First-principles data

Crystal & Space group & Functional & Spontaneous magnetization [T] & Fermi-level spin polarization [%] \\
\hline
Rb₄CdPu₃S₈ & No. 166 & r2SCAN+rVV10 & 0.37 & 100 \\